Calculated properties

compound & symmetry & case & functional & substitution energy [eV] \\
\hline
CsNa2F3 & No. 71 & S_F (6-fold site), 1 out of 15 & HSE06 & 5.29 \\